{"compound": "orthorhombic Pt3GeSi2", "space_group": "#21", "system": "cell parameters taken from Pt3PdSi2", "method": "OFR2", "calculated bandgap energy [eV]": 0.00}
{"compound": "α-PbO2-type germanium dioxide", "space_group": "#60", "system": "+1.8% shear, axes [001] and [010]", "experiment": "unstrained GeO2 (rutile, P42/mnm): optical gap 5.35 eV (direct-allowed transition)", "method": "DD-r2SCANH", "calculated bandgap energy [eV]": 5.27}
{"compound": "tetragonal Sr2PtAu", "space_group": "#123", "method": "HISS", "calculated bandgap energy [eV]": 0.00}
{"compound": "tetragonal CaCdLaAg", "space_group": "#99", "method": "r2SCAN+SOC", "calculated bandgap energy [eV]": 0.00}
{"compound": "Ba4SrO5", "space_group": "I4/m", "system": "+3.38% shear strain between [110] and [001]", "method": "LDA", "calculated bandgap energy [eV]": 2.02}
{"compound": "Ba2CuAgCd2S5", "space_group": "Cm", "method": "evGW0@PBEsol", "calculated bandgap energy [eV]": 1.79}
{"compound": "cubic MgTlInZnF6", "space_group": "#216", "method": "WC", "calculated bandgap energy [eV]": 2.87}
{"compound": "monoclinic MgCu2GeTe3Se", "space_group": "#8", "system": "cell parameters taken from MgCu2SiTe3Se", "method": "HSE", "calculated bandgap energy [eV]": 1.04}